Calculated properties

According to DFT (PBEsol), Sb on the P site in a sheet of AgP2VS6 (1 in every 4 substituted) (remark: not the ground state; doubtful) has a workfunction of 5.5 eV.
According to HSE06 hybrid DFT, the (100) surface plane of Co2NiCu (space group I-4m2) (7.0 Å thick) has a near-Fermi-level density of states (DOS, window half-width ≈ 0.2 eV) of 0.150 states/eV per atom, a spin polarization near the Fermi level of 14.13 % and a maximum spin magnetic moment on a single atom of 2.197 μB.
According to rVV10, a sheet of NiI3 (space group R-3) (2 layers) has a spin polarization near the Fermi level of 92.19 % and a maximum spin magnetic moment on a single atom of 0.882 μB.
According to r²SCAN+rVV10, Ni on the Al site (next to 3 P and 1 Sb) in ordered Ga0.75Al0.25P0.75Sb0.25 (space group P3m1) (1 in every 6 substituted) (remark: doubtful: the moment doesn't fit the electron count, so bands are partly filled on this k-mesh) has a total spin magnetic moment of the cell of 1.75 μB and a maximum spin magnetic moment on a single atom of 1.050 μB.
At the r²SCAN+D3(BJ) level, Nb substituting for Ta in TaS2 (space group R-3m) (1 in 8) shows a near-Fermi-level density of states (DOS, window half-width ≈ 0.4 eV) of 0.447 states/eV per atom.
According to DFT (PBEsol), Be substituting for Cu in PtCu3 (space group Pm-3m) (1 in 24) has an energy of substitution of -0.8 eV.
According to HISS, the (110) surface plane of hafnium monosulfide (HfS) (space group I41md) (17.9 Å thick) has a calculated smallest direct gap of 0.569 eV.
At the rVV10 level, a sheet of H3OBr (space group R3m) (1-layer) shows an electron effective mass m* of 0.51 m_0.
At the r²SCAN+rVV10 level, ordered Co2WSi0.5Ge1.5 (space group Amm2) shows an E_form of 0.3 eV/atom.
At the SCAN+rVV10 level, Sb substituting for Ge in BaZrGeO5 (space group C2/c) (1 in 4) (remark: doubtful: it includes the strain energy of another functional's geometry) shows an energy of substitution of 2.8 eV.
At the SCAN+rVV10 level, Ir on the Rh site in YbRh2 (space group Fd-3m) (1 in every 16 substituted) (remark: 4f moments left out) shows a near-Fermi-level density of states (DOS, window half-width ≈ 0.4 eV) of 0.908 states/eV per atom, a spin polarization near the Fermi level of -9.56 % and a maximum spin magnetic moment on a single atom of 0.192 μB.
At the r2SCAN meta-GGA level, CaTaNO2 (space group I4/mcm) shows a lattice parameter along the a axis of 5.459 Å and a unit cell dimension c of 8.150 Å.
At the HSE12 level, Ti2MoGe2 (space group P4/mbm) shows a near-Fermi-level density of states (DOS, window half-width ≈ 0.2 eV) of 0.234 states/eV per atom.
According to r2SCAN meta-GGA, CoNi7 (space group P-6m2) has a near-Fermi-level density of states (DOS, window half-width ≈ 0.4 eV) of 1.341 states/eV per atom, a spin polarization near the Fermi level of -78.91 % and a maximum spin magnetic moment on a single atom of 2.054 μB.
According to r2SCAN meta-GGA, a (110) film of ZrRhCuIn (thickness ≈ 9 Å) has a near-Fermi-level density of states (DOS, window half-width ≈ 0.2 eV) of 0.636 states/eV per atom.
At the DFT (PBEsol) level, Ag on the Pt site (site 2 of 3) in SrPt3 (space group C2/m) (1 in every 27 substituted) shows a near-Fermi-level density of states (DOS, window half-width ≈ 0.4 eV) of 0.563 states/eV per atom.